With DFT-r2SCAN, we obtain for rhombohedral Al4AgCo2Ir (11-20) (R-3m, no. 166) (8.4 Å thick) an electron work function of 4.91 eV.

Calculations on Zn_Ga in tetragonal Sn2GaIn (P4/mmm, no. 123) (substitution level 1/8) with DFT (LDA) (remark: doubtful: the k-mesh, or the interpolation on it, may be too coarse) yield a substitution energy E_sub of 0.71 eV.